A surface F atom (bonded to 2 Hf; 1.4 Å below the adsorbate-free surface's top heavy atom) beside intact adsorbed Ta(NMe2)5 on fluorinated monoclinic HfO2(-111) with a surface F density of 18.3 × 10¹⁴ cm⁻² (coverage 0.76 per nm²) was studied in r²SCAN on r²SCAN+rVV10 geometries (remark: the surface is metastable, as it has a lower form; a bond of the surface opens), where its Bader charge on F in the ground state equals -0.73 e and its net Bader charge of the core-ionized fluorine atom, core-hole charge included equals 0.01 e.